First-principles data

α-quartz silica [P3_121], -2.4% equibiaxial strain in (0001)
functional: GGA-PBEsol
me*: 0.49 m₀
measured: SiO2 (amorphous): electron mass = 0.5 m_e (film, tunnelling effective mass, thermally grown thin oxide, Fowler-Nordheim tunnelling)

LaGeNO2 [I2_12_12_1]
functional: r²SCAN
me*: 0.35 m₀